{"compound": "Tl2SnH5F", "space_group": "I4mm", "method": "PBEsol", "E_form [eV/atom]": -0.09}
{"compound": "HfZnGa", "space_group": "P6_3/mmc", "system": "lattice fixed to that of TiZnGa", "method": "HSE06", "computed E_gap [eV]": 0.00}
{"compound": "Sr3RuFe2O9", "space_group": "P-3m1", "system": "+1% biaxial strain in the (11-20) plane", "method": "PBEsol", "volume [Å³/atom]": 11.5}
{"compound": "MgDy2S3", "space_group": "P-3m1", "method": "PBEsol+U", "net magnetization [Bohr magnetons per atom]": 1.67}
{"compound": "Ag4Al5", "space_group": "P-1", "method": "PBEsol", "volume [Å³/atom]": 16.2}
{"compound": "Cs3TaSe3Te", "space_group": "Cmc2_1", "method": "HSE06", "density ρ [g cm⁻³]": 4.463, "average distance from each atom to its closest neighbor [Å]": 2.875, "cell parameter a [Å]": 11.17, "lattice constant b [Å]": 13.75, "c-axis lattice parameter [Å]": 9.145, "mean first-shell distance at the Cs site [Å]": 4.000}
{"compound": "NaBiW2O8 (sodium bismuth double tungstate)", "space_group": "C2/m", "method": "PBEsol", "E_form [eV/atom]": -2.06}
{"compound": "Ru4ZnGa5", "space_group": "P4/mmm", "method": "PBEsol", "computed E_gap [eV]": 0.00}
{"compound": "CrB-type tantalum monoboride", "system": "biaxial ε∥ = +0.5%, (001) plane", "method": "r²SCAN", "longest Ta–X distance (X = first-shell neighbor) [Å]": 2.579, "εzz (z normal to the (001) plane) [%]": -0.278}
{"compound": "bcc Fe", "space_group": "Im-3m", "experimental value": "saturation moment per atom 2.218 μB (0 K)", "method": "WC", "net magnetization [Bohr magnetons per atom]": 2.07}
{"compound": "NbIrCuAl", "space_group": "P4_2/mmc", "method": "PBEsol", "volume [Å³/atom]": 14.5}
{"compound": "Mn2AlGa", "space_group": "P4/mmm", "method": "PBEsol", "elastic tensor component C12 [GPa]": 119.0, "elastic tensor component C13 [GPa]": 118.0, "elastic tensor component C33 [GPa]": 172.1, "elastic tensor component C44 [GPa]": 120.6, "largest single-site spin moment (m_max) [μB]": 2.381, "Poisson's ratio (Hill)": 0.264}
{"compound": "C14 Laves phase TaCo2", "system": "biaxial ε∥ = -1%, (0001) plane", "method": "r²SCAN", "computed E_gap [eV]": 0.00}
{"compound": "Sr3Sc2O7", "space_group": "I4/mmm", "method": "PBEsol", "volume [Å³/atom]": 14.3}
{"compound": "CoAg2AuIn2", "space_group": "P3m1", "method": "PET-OMat-S (machine-learned potential)", "E_form [eV/atom]": 0.08}
{"compound": "Y5Rh2O12", "space_group": "C2/m", "method": "r²SCAN+rVV10", "net magnetization [Bohr magnetons per atom]": 0.16}